When the reaction [C5HF6O2]* + MoO2Cl2 → Cl* + [C5HF6O2]MoO2Cl* at a full inhibitor layer of hexafluoroacetylacetone (enol) (bound by Hhfac → C5HO2F6* + ½ H2; 2.6 per nm²) on bare Mo(110) (1.54 nm² cell) is calculated with r2SCAN+rVV10 (remark: not checked against measurements), the energy change of reaction from isolated reactants to adsorbed products is 0.40 eV.
We ran rev-vdW-DF2 on the elementary step CH2CHCHCH2* + * → CH2CHCCH2* + H* on Ru(10-15) (remark: not checked against measurements) and found that its reaction energy at infinite separation of the adsorbed species is 0.27 eV.